ordered YIn0.5Ga0.5O3 (space group P-6m2, #187), -0.5% biaxial strain in the (10-10) plane
functional: PBEsol
electron effective mass: 0.38 electron masses

LuAlTa2O8 (space group P2)
functional: PBE
hole mass (harmonic mean over directions): 1.928 m_e